First-principles data

Calculations on hexagonal As1 Ni1 Ti1 (space group P-62m, #189) (treated as non-magnetic) with r2SCAN meta-GGA yield a ΔEf of -0.79 eV/atom. With r2SCAN meta-GGA, we obtain for YGe3 (space group Cmcm) a magnetic moment per atom of 0.00 μ_B/atom. With DFT (PBE), we obtain for monoclinic B3 O6 Sb1 (space group C2, #5) a V/N of 11.9 Å³ per atom. Calculations on monoclinic ordered HgSe0.25S0.75 (space group Pm, #6) with r²SCAN+D4 yield a magnetic moment per atom of 0.00 μ_B/atom. Calculations on orthorhombic Cu1 Lu1 Ra1 Se3 (space group Cmcm, #63) with r2SCAN meta-GGA yield a ΔEf of -1.76 eV/atom. Calculations on tetragonal Au3 Ir1 Zn5 (space group I4mm, #107) with r2SCAN meta-GGA yield a shear modulus G of 35 GPa and an E of 96 GPa. Calculations on orthorhombic Ag1 F2 (space group Cmce, #64) with r²SCAN+rVV10 yield a ferromagnetic stabilization energy relative to the lowest competing magnetic order of -61 meV per magnetic atom. With DFT (PBE), we obtain for rhodarsenide (Rh2As) a V/N of 14.6 Å³ per atom. With r²SCAN+rVV10, we obtain for double perovskite Cs2NaScCl6 a ΔEf of -2.48 eV/atom. With r²SCAN+rVV10, we obtain for trigonal ordered CoMnTe0.5Se1.5 (space group P-3m1, #164) a theoretical density of 6.69 g/cc, a decomposition energy (negative if stable) of 138 meV per atom, an atomisation energy per atom of 3.88 eV/atom and a density of states at the Fermi level of 0.32 per eV per atom. Calculations on orthorhombic Be1 Cd3 S4 (space group Pmn2_1, #31) with r²SCAN+rVV10 yield a V/N of 21.8 Å³ per atom. With r2SCAN meta-GGA, we obtain for Sr3ZnTa2O9 (space group P-3m1) a magnetic moment per atom of 0.00 μ_B/atom. Calculations on ScNi3B2 (space group P6222) with r2SCAN meta-GGA yield a ΔEf of -0.54 eV/atom. Calculations on TiPtSi (space group F-43m) with r²SCAN+rVV10 yield a theoretical density of 8.97 g/cc, a decomposition energy (negative if stable) of 35 meV per atom and an atomisation energy per atom of 6.32 eV/atom. With r2SCAN meta-GGA, we obtain for orthorhombic Cu2 Hg1 S2 (space group Amm2, #38) a theoretical density of 6.82 g/cc, a decomposition energy (negative if stable) of 65 meV per atom and an atomisation energy per atom of 3.01 eV/atom. Calculations on trigonal Ba2 Ca1 (space group P-3m1, #164) with r²SCAN+rVV10 (remark: the magnetic order is undecided) yield a magnetic moment per atom of 0.40 μ_B/atom. With r2SCAN meta-GGA, we obtain for hexagonal perovskite BaNiO3 a theoretical density of 6.13 g/cc and an atomisation energy per atom of 5.00 eV/atom. With r2SCAN meta-GGA, we obtain for GdRh5In4 (space group P4/m) a largest site-resolved magnetic moment of 7.03 Bohr magnetons, a μ_0M_s of 0.48 T, a Fermi-level spin polarization magnitude of 5 % and a ferromagnetic stabilization energy relative to the lowest competing magnetic order of 1 meV per magnetic atom. Calculations on trigonal O6 Pb1 Sb2 (space group P-31m, #162) with r2SCAN meta-GGA yield a ΔEf of -1.55 eV/atom. With DFT (PBE), we obtain for Pa3USb5 (space group P63/mcm) a V/N of 26.4 Å³ per atom. Experiment gives LiTaO3 (R3c) a smallest direct gap of 4.9 eV (298 K). With DFT (PBE), we obtain for LiNbO3-type LiTaO3 a theoretical min. direct gap of 3.82 eV. With r2SCAN meta-GGA, we obtain for ThPtGe (space group P63mc) a minimum plasma energy ħω_p over all directions of 1.34 eV, a ħω_p (largest principal component) of 1.94 eV, a root-mean-square Fermi speed ⟨v_F²⟩^(1/2) of 3.54 10⁵ m/s, a ρλ of 58.6 10⁻¹⁶ Ω m², a ρ × λ (best axis) of 49.6 10⁻¹⁶ Ω m² and a ρλ along the worst axis of 92.2 10⁻¹⁶ Ω m². With a learned potential (on structures that it relaxed and DFT didn't), we obtain for rock-salt NaCl (space group Fm-3m, #225) (ion: Na, by: vacancy, directions: 1) a Na vacancy migration barrier along the lowest-energy path (machine-learning potential) of 0.68 eV. With DFT (PBEsol), we obtain for hexagonal B1 Li1 Mn1 O3 (space group P-6, #174) a magnetic moment per atom of 0.00 μ_B/atom.